DFT-r2SCAN predicts that SrGaSn₂ in C2/c, No. 15 has a Sr 4d partial density of states at the Fermi level per eV per Sr atom of 0.31, a Ga 4s partial density of states at the Fermi level per eV per Ga atom of 0.056, a Ga 4p partial density of states at the Fermi level per eV per Ga atom of 0.28, a Sn 5s partial density of states at the Fermi level per eV per Sn atom of 0.063 and a Sn 5p partial density of states at the Fermi level per eV per Sn atom of 0.46. DFT-r2SCAN predicts that Y₂Hf₄In₃N₃ in C2/c, No. 15 has a minimum Hf–N interatomic distance of 2.22 Å, a minimum Y–N interatomic distance of 2.46 Å and a shortest In–In bond length of 3.02 Å.